At the r2SCAN+rVV10 level, Mo(CO)6 adsorbed on a full inhibitor layer of CF3COOH (bound by CF3COOH + OH* → C2O2F3* + H2O; 3.4 per nm²), less one molecule per cell, on amorphous SiO2 surface with an OH density of 4.1 nm⁻² (slab cell with a surface area of 1.45 nm²) (remark: one patch of a glass that a learned potential made; the slab has a lower form) shows a smallest adsorbate–substrate O–O separation of 2.81 Å, a z-position of the precursor Mo relative to the top heavy atom of the undisturbed layer of -0.6 Å and a net charge of the adsorbed molecule by Bader charge analysis of 0.00 e.